First-principles data

ZrSi$_{2}$O$_{6}$ in #21, +1% axial strain in the [100] direction; GGA-PBE; lattice constant a: 5.263 Å; lattice constant b: 9.957 Å; lattice constant c: 6.009 Å; density: 2.567 g/cm³; mean distance to the nearest neighbour: 1.668 Å; shortest distance from O to its first shell of neighbours: 1.630 Å
Sc$_{2}$AlN$_{3}$ in #71, under biaxial strain of +3% in the (001) plane; r2SCAN+rVV10 (remark: doubtful); electron effective mass: 0.36 m_e
Fe$_{9}$PtPd$_{2}$ in #123, under biaxial strain of -1% in the (001) plane; GGA-PBEsol; volume: 12 Å³/atom
cadmium sulfide in #156, under biaxial strain of +3% in the (0001) plane; LDA; calculated band gap: 0.6 eV [experiment: unstrained CdS (P63mc): band gap = 2.4 eV (bulk)]